Simulation summary

crystal, space group, case, method, remark, "σ_p (direct multiphonon, 300 K, q = +1) [cm²]"
HfO2, Pca21, "Ti-for-Hf substitution, total magnetization (μB): 2 for q = +2, 1 for q = +1", HISS + one-dimensional multiphonon theory with HSE06 coupling, "the same atoms are lower as another defect; such values missed their lab check badly, and real capture can be far faster", 7.7e-17